DFT results

According to GAM, a neutral N vacancy in Ac2NOCl (space group P3m1) (30-atom cell, from the pure elements) (remark: doubtful: it includes the strain energy of another functional's geometry) has a formation energy E_f of 2.7 eV.
At the WC level, a neutral vacant nitrogen site (site 5 of 5) in Al3B2N5 (space group R3m, rhombohedral) (40-atom cell, chemical potentials of the pure elements) (remark: doubtful: it includes the strain energy of another functional's geometry) shows a formation energy E_f of 5.5 eV.
According to r²SCAN, a neutral selenium-on-silver antisite in AgS2SeY4 (space group P2/m, monoclinic) (32-atom cell, chemical potentials of the pure elements) has a formation energy E_f of -4.0 eV.
At the HSE level, a neutral Pd-on-Y antisite (next to 6 In, 1 Pd and 7 Rh) in Y2Rh3PdIn2 (space group P3m1) (32-atom cell, from the pure elements) (remark: doubtful: it includes the strain energy of another functional's geometry) shows a formation energy E_f of 2.7 eV.
According to r²SCAN+rVV10, the neutral tellurium self-interstitial in Mo4S4Se3Te (space group Cm, monoclinic) (24-atom cell, chemical potentials of the pure elements) (remark: doubtful: it includes the strain energy of another functional's geometry) has a formation energy E_f of 3.0 eV.
At the r²SCAN level, a neutral Ta vacancy in ZrTaC2 (space group R-3m) (32-atom cell, from the pure elements) shows a formation energy E_f of 5.9 eV.
According to MACE-MPA-0 (machine-learned potential), a neutral selenium-on-bismuth antisite in BiCu2InSe4 (space group I-42m, tetragonal) (32-atom cell, chemical potentials of the pure elements) has a formation energy E_f of 1.1 eV.
According to BEEF-vdW, a neutral Li interstitial in KB2SbO6 (space group R-3) (40-atom cell, from the pure elements) (remark: doubtful: it includes the strain energy of another functional's geometry) has a formation energy E_f of -0.4 eV.
At the PET-OMat-S (machine-learned potential) level, a neutral vacant calcium site in cubic Laves phase CaRh2 (24-atom supercell, Ca-rich conditions) shows a formation energy E_f of 3.3 eV.
At the r²SCAN+D4+SOC level, a neutral vacant antimony site (site 3 of 5) in As2Ga4In3Sb5 (space group P1, triclinic) (28-atom cell, chemical potentials of the pure elements) (remark: doubtful: it includes the strain energy of another functional's geometry) shows a formation energy E_f of 3.2 eV.
At the r²SCAN level, a neutral niobium-on-strontium antisite in NbO6Sr2Ta (space group P4/mmm, tetragonal) (40-atom cell, chemical potentials of the pure elements) shows a formation energy E_f of 5.1 eV.
According to PET-OMAD-S (machine-learned potential), the neutral aluminum self-interstitial in Al2Ga5InN8 (space group P-4m2, tetragonal) (32-atom cell, chemical potentials of the pure elements) has a formation energy E_f of 4.8 eV.